Calculated properties

Compound; Symmetry; Theory; Volumetric mass density [g/cm³]
LaMgAl3C2N2; C2/m; DFT (r2SCAN); 4.34